According to HSE06 + transition-state theory with r2SCAN prefactors, oxygen vacancy in low-density amorphous InGaZnO4 (5.53 g/cm³) (168-atom model no. 6) (remark: a learned potential made the glass; not checked against measurements) has a diffusion activation energy of the defect (charge state +2, 100–400 °C) of 1.31 eV and a log10 of the Arrhenius prefactor of the diffusivity in cm²/s for charge +2 between 100 and 400 °C of -1.7.

According to HSE06 (relaxed in HSE06) + transition-state theory with r2SCAN prefactors, V_O defect in amorphous In-Zn oxide, In/Zn = 1/3 (sample-averaged) (remark: a learned potential made the glass; not checked against measurements) has a diffusion activation energy of the defect (charge state +2, 100–400 °C) of 1.27 eV.

At the HSE06 + transition-state theory with r2SCAN prefactors level, H interstitial in amorphous In-Ga-Zn-O (In:Ga:Zn = 1:3:2) (168-atom model no. 2) (remark: a learned potential made the glass; the activation energy is too high, to judge by measurements) shows a diffusion activation energy of the defect (charge state +1, 100–400 °C) of 1.36 eV and a log10 of the Arrhenius prefactor of the diffusivity in cm²/s for charge +1 between 100 and 400 °C of -0.7.

At the r2SCAN + transition-state theory level, V_O defect in amorphous Ga-Zn oxide, Ga/Zn = 1/2 (sample-averaged) (remark: a learned potential made the glass; not checked against measurements) shows a diffusion activation energy of the defect (charge state +2, 100–400 °C) of 1.45 eV.

At the HSE06 + transition-state theory with r2SCAN prefactors level, V_O in a-In-Ga-Zn-O (In:Ga:Zn = 1:2:1) (171-atom model no. 4) (remark: a learned potential made the glass; not checked against measurements; corrected for the glass's own relaxation) shows a diffusion activation energy of the defect (charge state +2, 100–400 °C) of 1.90 eV and a log10 of the Arrhenius prefactor of the diffusivity in cm²/s for charge +2 between 100 and 400 °C of -1.5.

At the r2SCAN + transition-state theory level, V_O in a-In-Ga-Zn-O (In:Ga:Zn = 10:1:1) (177-atom model no. 7) (remark: a learned potential made the glass; not checked against measurements; the highest saddle's energy is only estimated; corrected for the glass's own relaxation) shows a diffusion activation energy of the defect (charge state +2, 100–400 °C) of 1.15 eV and a log10 of the Arrhenius prefactor of the diffusivity in cm²/s for charge +2 between 100 and 400 °C of -2.3.

According to r2SCAN + transition-state theory, a-In-Ga-O (In:Ga = 3:1) containing an H_i defect (sample-averaged) (remark: a learned potential made the glass; the activation energy is too high, to judge by measurements) has a diffusion activation energy of the defect (charge state +1, 100–400 °C) of 1.23 eV.

According to HSE06 (relaxed in HSE06) + transition-state theory with r2SCAN prefactors, a-Ga-Zn-O (Ga:Zn = 1:5) containing an H_i defect (150-atom model no. 2) (remark: a learned potential made the glass; the activation energy is too high, to judge by measurements) has a diffusion activation energy of the defect (charge state +1, 100–400 °C) of 1.26 eV and a log10 of the Arrhenius prefactor of the diffusivity in cm²/s for charge +1 between 100 and 400 °C of -1.3.

According to DD-PBE0 + transition-state theory with r2SCAN prefactors, V_O in a-In-Ga-Zn-O (In:Ga:Zn = 1:3:6) (154-atom model no. 4) (remark: a learned potential made the glass; not checked against measurements; corrected for the glass's own relaxation) has a diffusion activation energy of the defect (charge state +2, 100–400 °C) of 1.20 eV and a log10 of the Arrhenius prefactor of the diffusivity in cm²/s for charge +2 between 100 and 400 °C of -1.0.

According to HSE06 (relaxed in HSE06) + transition-state theory with r2SCAN prefactors, interstitial H in amorphous In-Ga-Zn oxide (In:Ga:Zn = 5:1:3) (168-atom sample no. 2) (remark: a learned potential made the glass; the activation energy is too high, to judge by measurements) has a diffusion activation energy of the defect (charge state +1, 100–400 °C) of 1.63 eV and a log10 of the Arrhenius prefactor of the diffusivity in cm²/s for charge +1 between 100 and 400 °C of -0.2.

According to HSE06 (relaxed in HSE06) + transition-state theory with r2SCAN prefactors, an O vacancy in amorphous In-Ga-Zn oxide (In:Ga:Zn = 1:4:1) (174-atom sample no. 1) (remark: a learned potential made the glass; not checked against measurements; corrected for the glass's own relaxation; a lower path may be missing) has a diffusion activation energy of the defect (charge state +2, 100–400 °C) of 2.24 eV and a log10 of the Arrhenius prefactor of the diffusivity in cm²/s for charge +2 between 100 and 400 °C of -3.0.